DFT results

[PET-OMat-S (machine-learned potential)] ordered Cd₀.₂Hg₀.₈Te [#44]: shear modulus (Hill average) = 15.39 GPa, Young's modulus (Hill average) = 40.09 GPa, Poisson's ratio (Hill average) = 0.302, longitudinal speed of sound in a polycrystal = 2.789 km/s, transverse speed of sound in a polycrystal = 1.485 km/s, elastic Debye temperature = 148.3 K; vs measured: Cd0.2Hg0.8Te (alloy, F-43m): Young's modulus = 48.1 GPa (single crystal, (111) face, Bridgman-grown)
[DFT (r2SCAN)] Al1 Au1 Se2 [#166] (remark: without LO-TO splitting): highest zone-center phonon = 370 cm⁻¹
[hybrid DFT (HSE06)] Ag1 P1 Pt5 [#123] (remark: doubtful: it includes the strain energy of another functional's geometry): formation energy = -0.30 eV per atom
[HISS] delafossite YCuO₂ [#166], under uniaxial strain of +2% in the [112̄0] direction, other dimensions fixed: theoretical band gap = 4.45 eV; vs measured: unstrained YCuO2 (phase not stated): optical gap = 3.5 eV
[vdW-DF] Au2 K1 Na1 Te2 [#38]: electron effective mass = 0.61 electron masses
[hybrid DFT (HSE06)] Mn1 Pb4 [#229]: formation energy = 0.16 eV per atom
[r2SCAN+D3(BJ)] Zn2SiGeSe6 [R3]: formation energy = -0.39 eV per atom
[DFT (r2SCAN)] LiTlInNbTe4 [I222]: electron effective mass = 0.42 electron masses
[DFT (r2SCAN)] Fe2 S3 Y1 [#164] (remark: not the ground state): magnetic moment = 1.17 μB per atom
[PET-OMat-S (machine-learned potential)] K2 Pt3 Se4 [#69]: bulk modulus = 19 GPa
[DFT (LDA)] InGaZnO4 [R3m] (remark: doubtful: it includes the strain energy of another functional's geometry): formation energy = -1.99 eV per atom
[AM05] Hf1 Mo1 S8 Sn2 [#12], under 2 GPa: density of states within about 0.4 eV of the Fermi level = 0.451 states/eV per atom